Compound; Symmetry; Case; Method; Remark; Average nearest-neighbor outward relaxation at the defect site [Å]; Maximum atomic displacement in the host lattice [Å]
Mg2MnIr5B2; P4/mbm; B(Mn)[0], 40-site supercell; GGA-PBEsol; not the ground state; -0.085; 0.101